| compound | case | method | remark | result |
|---|---|---|---|---|
| gallium zinc oxide (amorphous, 5 Ga per 1 Zn) | Ga atom (neighbours O at 1.87, 1.88 and 1.90 Å; nearest metal Ga at 2.86 Å; 1.7 Å from the defect) with the most spin in its sphere at an O vacancy with one H 2.9 Å away (charge 0; as H on metal; the missing O was bonded to 3 Ga; the metals nearest to the vacant site are Ga at 1.7 Å, Ga at 1.8 Å, Ga at 2.2 Å, Ga at 3.4 Å and Ga at 3.4 Å) | HSE06 on r²SCAN geometries | a learned potential made the glass; this form is never the stable one in HSE06 | s-orbital spin population in the atom's PAW sphere 0.124 electrons; p component of the local spin magnetization in the PAW sphere 0.111 electrons; spin-up minus spin-down d occupation in the atom's PAW sphere 0.013 electrons |
| In-Ga-Zn oxide (amorphous, 2:1:1 metal atomic ratio) | In atom (neighbours O at 2.09, 2.12, 2.18 and 2.24 Å; H at 2.09 Å; nearest metal Zn at 3.11 Å; 2.09 Å from the defect) at an O vacancy with one H 2.0 Å away (charge 0; as H on metal; the missing O was bonded to 2 In and 2 Zn; the metals nearest to the vacant site are In at 2.1 Å, In at 2.2 Å, Zn at 2.2 Å, Zn at 2.4 Å and Zn at 3.4 Å) | r2SCAN | a learned potential made the glass; it may ionize in a larger cell; this form is never the stable one in HSE06 | s-orbital spin population in the atom's PAW sphere 0.020 electrons; p component of the local spin magnetization in the PAW sphere 0.021 electrons; spin-up minus spin-down d occupation in the atom's PAW sphere 0.007 electrons |
| In-Ga-Zn oxide (amorphous, 1:3:6 metal atomic ratio) | O atom (neighbours Ga at 1.88 Å (which has 4 O), Ga at 1.90 Å (3 O), Ga at 1.94 Å (4 O); 3.78 Å from the defect) at an O vacancy holding one H (charge 0; as H on metal; the missing O was bonded to 1 Ga and 3 Zn; nearest metals Zn at 1.8 Å, Zn at 2.0 Å, Ga at 2.2 Å, Zn at 2.5 Å and Zn at 3.2 Å) | HSE06 on r²SCAN geometries | a learned potential made the glass; this form is never the stable one in HSE06 | s-orbital spin population in the atom's PAW sphere 0.017 electrons; p component of the local spin magnetization in the PAW sphere 0.072 electrons |
| indium gallium oxide (amorphous, 1 In per 2 Ga) | Ga atom (neighbours O at 1.81, 1.85, 1.98 and 1.98 Å; nearest metal In at 2.90 Å; 4.48 Å from the defect) at an O vacancy holding one H (charge 0; as H on metal; the missing O was bonded to 1 In and 2 Ga; nearest metals Ga at 1.7 Å, Ga at 1.9 Å, Ga at 3.0 Å, Ga at 3.2 Å and In at 3.3 Å) | HSE06 on r²SCAN geometries | a learned potential made the glass; it may ionize in a larger cell; this form is never the stable one in HSE06 | s-orbital spin population in the atom's PAW sphere 0.057 electrons; p component of the local spin magnetization in the PAW sphere 0.064 electrons; spin-up minus spin-down d occupation in the atom's PAW sphere 0.014 electrons |
| InGaZnO₄ in the amorphous state | In atom (neighbours O at 2.04, 2.06, 2.13, 2.19 and 2.20 Å; nearest metal Ga at 2.85 Å; 7.24 Å from the defect) at an O vacancy holding one H (charge 0; as H on metal; the missing O was bonded to 1 In, 1 Ga and 2 Zn; nearest metals Zn at 2.0 Å, Zn at 2.0 Å, Ga at 2.5 Å, In at 2.6 Å and Ga at 3.3 Å) | LAK on r²SCAN geometries | a learned potential made the glass; this form is never the stable one in HSE06 | s-orbital spin population in the atom's PAW sphere 0.002 electrons; p component of the local spin magnetization in the PAW sphere 0.001 electrons; spin-up minus spin-down d occupation in the atom's PAW sphere 0.001 electrons |
| gallium zinc oxide (amorphous, 2 Ga per 1 Zn) | Ga atom (neighbours O at 1.81, 1.83, 1.84 and 1.89 Å; nearest metal Ga at 3.01 Å; 4.98 Å from the defect) at an O vacancy holding one H (charge 0; as H on metal; the missing O was bonded to 2 Ga and 1 Zn; nearest metals Ga at 1.7 Å, Ga at 1.9 Å, Zn at 2.0 Å, Zn at 3.1 Å and Ga at 3.3 Å) | LAK on r²SCAN geometries | a learned potential made the glass; it may ionize in a larger cell; this form is never the stable one in HSE06 | s-orbital spin population in the atom's PAW sphere 0.008 electrons; p component of the local spin magnetization in the PAW sphere 0.005 electrons; spin-up minus spin-down d occupation in the atom's PAW sphere 0.001 electrons |
| Ga₂O₃ in the amorphous state | Ga atom (neighbours O at 1.77, 1.81, 1.86 and 1.90 Å; nearest metal Ga at 2.82 Å; 5.41 Å from the defect) at an O vacancy holding one H (charge 0; as H on metal; the missing O was bonded to 3 Ga; nearest metals Ga at 1.5 Å, Ga at 2.0 Å, Ga at 3.0 Å, Ga at 3.2 Å and Ga at 3.3 Å) | LAK on r²SCAN geometries | a learned potential made the glass; this form is never the stable one in HSE06 | s-orbital spin population in the atom's PAW sphere 0.003 electrons; p component of the local spin magnetization in the PAW sphere 0.002 electrons; spin-up minus spin-down d occupation in the atom's PAW sphere 0.000 electrons |
| In-Ga-Zn oxide (amorphous, 10:1:1 metal atomic ratio) | H atom (neighbours In at 1.98 Å (which has 5 O), In at 2.00 Å (3 O); nearest O at 2.58 and 2.60 Å) at an O vacancy holding one H (charge 0; as H on metal; the missing O was bonded to 4 In; nearest metals In at 1.9 Å, In at 2.0 Å, In at 2.5 Å, In at 2.9 Å and In at 4.1 Å) | HSE06 on r²SCAN geometries | a learned potential made the glass; it may ionize in a larger cell; this form is never the stable one in HSE06 | s-orbital spin population in the atom's PAW sphere 0.072 electrons |
| gallium zinc oxide (amorphous, 1 Ga per 1 Zn) | O atom (neighbours Ga at 1.84 Å (which has 3 O), Ga at 1.84 Å (4 O), Zn at 2.03 Å (4 O); 3.35 Å from the defect) at an O vacancy holding one H (charge 0; as H on metal; the missing O was bonded to 3 Ga; nearest metals Ga at 1.6 Å, Ga at 2.0 Å, Ga at 2.1 Å, Zn at 3.2 Å and Zn at 3.3 Å) | r2SCAN | a learned potential made the glass; it may ionize in a larger cell; this form is never the stable one in HSE06 | s-orbital spin population in the atom's PAW sphere 0.008 electrons; p component of the local spin magnetization in the PAW sphere 0.057 electrons |
| amorphous In-Ga oxide (In:Ga = 1:5) | H atom (neighbours In at 1.80 Å (which has 4 O), In at 2.33 Å (5 O); nearest O at 2.49 and 2.53 Å) at an O vacancy holding one H (charge 0; as H on metal; the missing O was bonded to 1 In and 2 Ga; nearest metals Ga at 1.7 Å, In at 1.9 Å, Ga at 2.3 Å, Ga at 3.3 Å and In at 3.4 Å) | LAK on r²SCAN geometries | a learned potential made the glass; this form is never the stable one in HSE06 | s-orbital spin population in the atom's PAW sphere 0.067 electrons |
| In-Ga-Zn oxide (amorphous, 5:1:3 metal atomic ratio) | H atom (neighbours Zn at 1.62 Å (which has 3 O), Zn at 1.68 Å (3 O); nearest O at 2.51 and 2.55 Å) at an O vacancy holding one H (charge 0; as H on metal; the missing O was bonded to 1 Ga and 2 Zn; nearest metals Zn at 1.6 Å, Zn at 2.0 Å, Ga at 2.3 Å, In at 3.1 Å and Ga at 3.4 Å) | HSE06 on r²SCAN geometries | a learned potential made the glass; it may ionize in a larger cell; this form is never the stable one in HSE06 | s-orbital spin population in the atom's PAW sphere 0.003 electrons |
| amorphous Ga-Zn oxide (Ga:Zn = 1:2) | O atom (neighbours Ga at 1.89 Å (which has 3 O), Zn at 1.99 Å (4 O), Zn at 2.03 Å (5 O), Zn at 2.22 Å (4 O); 3.15 Å from the defect) at an O vacancy (charge +1; the missing O was bonded to 2 Ga and 1 Zn; nearest metals Zn at 1.4 Å, Ga at 2.1 Å, Ga at 2.5 Å, Ga at 2.7 Å and Ga at 3.3 Å) | LAK on r²SCAN geometries | a learned potential made the glass; this form is never the stable one in HSE06 | s-orbital spin population in the atom's PAW sphere 0.006 electrons; p component of the local spin magnetization in the PAW sphere 0.075 electrons |
| In-Ga-Zn oxide (amorphous, 2:3:1 metal atomic ratio) | Zn atom (neighbours O at 1.87, 1.93 and 1.99 Å; nearest metal Ga at 3.06 Å; 2.1 Å from the defect) at an O vacancy with one H 3.0 Å away (charge 0; as H on metal; the missing O was bonded to 2 Ga and 1 Zn; the metals nearest to the vacant site are Zn at 2.1 Å, In at 2.1 Å, In at 2.5 Å, Ga at 3.2 Å and Ga at 3.6 Å) | LAK on r²SCAN geometries | a learned potential made the glass; this form is never the stable one in HSE06 | s-orbital spin population in the atom's PAW sphere 0.003 electrons; p component of the local spin magnetization in the PAW sphere 0.011 electrons; spin-up minus spin-down d occupation in the atom's PAW sphere 0.014 electrons |
| gallium zinc oxide (amorphous, 1 Ga per 5 Zn) | O atom (neighbours Zn at 1.87 Å (which has 2 O), Zn at 1.89 Å (4 O), Zn at 1.89 Å (4 O); 5.05 Å from the defect) at an O vacancy holding one H (charge 0; as H on metal; the missing O was bonded to 2 Ga and 1 Zn; nearest metals Ga at 1.7 Å, Zn at 2.0 Å, Ga at 2.9 Å, Zn at 3.0 Å and Zn at 3.3 Å) | r2SCAN | a learned potential made the glass; it may ionize in a larger cell; this form is never the stable one in HSE06 | s-orbital spin population in the atom's PAW sphere 0.006 electrons; p component of the local spin magnetization in the PAW sphere 0.026 electrons |
| indium zinc oxide (amorphous, 1 In per 5 Zn) | H atom (neighbours Zn at 1.69 Å (which has 3 O), Zn at 1.76 Å (4 O); nearest O at 2.41 and 2.55 Å) at an O vacancy with one H 2.7 Å away (charge 0; as H on metal; the missing O was bonded to 1 In and 2 Zn; the metals nearest to the vacant site are In at 1.7 Å, Zn at 2.2 Å, Zn at 2.5 Å, Zn at 2.6 Å and Zn at 3.1 Å) | LAK on r²SCAN geometries | a learned potential made the glass; this form is never the stable one in HSE06 | s-orbital spin population in the atom's PAW sphere 0.015 electrons |
| In-Ga-Zn oxide (amorphous, 2:1:2 metal atomic ratio) | Ga atom (neighbours O at 1.83, 1.86 and 1.96 Å; nearest metal Ga at 2.72 Å; 2.26 Å from the defect) with the most spin in its sphere at an O vacancy holding one H (charge 0; as H on metal; the missing O was bonded to 2 Ga and 1 Zn; nearest metals Ga at 1.7 Å, Zn at 1.9 Å, Ga at 2.3 Å, Zn at 3.0 Å and In at 3.4 Å) | HSE06 on r²SCAN geometries | a learned potential made the glass; it may ionize in a larger cell; this form is never the stable one in HSE06 | s-orbital spin population in the atom's PAW sphere 0.159 electrons; p component of the local spin magnetization in the PAW sphere 0.120 electrons; spin-up minus spin-down d occupation in the atom's PAW sphere 0.003 electrons |
| In-Ga-Zn oxide (amorphous, 1:4:1 metal atomic ratio) | H atom (neighbours Ga at 1.54 Å (which has 3 O); nearest O at 2.52 and 2.63 Å) at an O vacancy with one H 4.3 Å away (charge 0; as H on metal; the missing O was bonded to 3 Ga; the metals nearest to the vacant site are Ga at 1.7 Å, Zn at 2.0 Å, In at 2.1 Å, Ga at 3.1 Å and Zn at 3.4 Å) | r2SCAN | a learned potential made the glass; this form is never the stable one in HSE06 | s-orbital spin population in the atom's PAW sphere 0.001 electrons |
| amorphous In-Ga-Zn oxide (In:Ga:Zn = 4:1:1) | Zn atom (neighbours O at 1.87, 1.91 and 1.93 Å; nearest metal In at 3.05 Å; 1.96 Å from the defect) at an O vacancy with one H 4.2 Å away (charge 0; as H on metal; the missing O was bonded to 1 In and 2 Ga; the metals nearest to the vacant site are In at 1.9 Å, Zn at 2.0 Å, In at 2.4 Å, In at 2.5 Å and Ga at 3.4 Å) | LAK on r²SCAN geometries | a learned potential made the glass; the structure isn't a minimum in HSE06; this form is never the stable one in HSE06 | s-orbital spin population in the atom's PAW sphere 0.000 electrons; p component of the local spin magnetization in the PAW sphere 0.015 electrons; spin-up minus spin-down d occupation in the atom's PAW sphere 0.020 electrons |
| In-Ga-Zn oxide (amorphous, 3:2:1 metal atomic ratio) | O atom (neighbours Ga at 1.85 Å (which has 3 O), Zn at 2.00 Å (4 O), Zn at 2.03 Å (4 O), In at 2.34 Å (6 O); 2.34 Å from the defect) at an O vacancy with one H 3.3 Å away (charge 0; as H on metal; the missing O was bonded to 1 Ga and 3 Zn; the metals nearest to the vacant site are Ga at 1.7 Å, In at 1.9 Å, Zn at 2.2 Å, Ga at 3.3 Å and In at 3.8 Å) | HSE06 on r²SCAN geometries | a learned potential made the glass; this form is never the stable one in HSE06 | s-orbital spin population in the atom's PAW sphere 0.006 electrons; p component of the local spin magnetization in the PAW sphere 0.080 electrons |
| amorphous In-Ga-Zn oxide (In:Ga:Zn = 1:1:2) | O atom (neighbours Ga at 1.87 Å (which has 4 O), Zn at 1.94 Å (3 O), Zn at 2.11 Å (4 O), In at 2.26 Å (5 O); 2.51 Å from the defect) at an O vacancy with one H 2.1 Å away (charge 0; as H on metal; the missing O was bonded to 1 In, 1 Ga and 2 Zn; the metals nearest to the vacant site are Zn at 1.6 Å, Zn at 1.9 Å, In at 2.2 Å, Ga at 3.0 Å and Ga at 3.5 Å) | HSE06 on r²SCAN geometries | a learned potential made the glass; it may ionize in a larger cell; this form is never the stable one in HSE06 | s-orbital spin population in the atom's PAW sphere 0.003 electrons; p component of the local spin magnetization in the PAW sphere 0.023 electrons |
| indium gallium oxide (amorphous, 3 In per 1 Ga) | In atom (neighbours O at 2.10, 2.15, 2.16, 2.19, 2.36 and 2.36 Å; nearest metal In at 3.12 Å; 4.72 Å from the defect) at an O vacancy with one H 3.2 Å away (charge 0; as H on metal; the missing O was bonded to 4 In; the metals nearest to the vacant site are In at 1.9 Å, In at 2.0 Å, In at 2.4 Å, In at 3.8 Å and In at 3.8 Å) | LAK on r²SCAN geometries | a learned potential made the glass; it may ionize in a larger cell; this form is never the stable one in HSE06 | s-orbital spin population in the atom's PAW sphere 0.005 electrons; p component of the local spin magnetization in the PAW sphere 0.002 electrons; spin-up minus spin-down d occupation in the atom's PAW sphere 0.001 electrons |
| amorphous In-Ga-Zn oxide (In:Ga:Zn = 1:3:2) | Ga atom (neighbours O at 1.84, 1.85, 1.86 and 1.92 Å; nearest metal Zn at 2.82 Å; 4.86 Å from the defect) at an O vacancy with one H 3.6 Å away (charge 0; as H on metal; the missing O was bonded to 1 Ga and 3 Zn; the metals nearest to the vacant site are Zn at 1.4 Å, Ga at 1.8 Å, Ga at 3.2 Å, Zn at 3.4 Å and Ga at 3.6 Å) | HSE06 on r²SCAN geometries | a learned potential made the glass; this form is never the stable one in HSE06 | s-orbital spin population in the atom's PAW sphere 0.004 electrons; p component of the local spin magnetization in the PAW sphere 0.004 electrons; spin-up minus spin-down d occupation in the atom's PAW sphere 0.001 electrons |
| indium zinc oxide (amorphous, 5 In per 1 Zn) | O atom (neighbours Zn at 1.85 Å (which has 3 O), Zn at 1.98 Å (4 O), In at 2.08 Å (4 O); 2.38 Å from the defect) with the most spin in its sphere at interstitial H (charge 0; as H on metal; nearest metals Zn at 1.8 Å, In at 2.2 Å, In at 2.8 Å, In at 3.0 Å and Zn at 3.1 Å) | HSE06 on r²SCAN geometries | a learned potential made the glass; the structure isn't a minimum in HSE06; this form is never the stable one in HSE06 | s-orbital spin population in the atom's PAW sphere 0.005 electrons; p component of the local spin magnetization in the PAW sphere 0.288 electrons |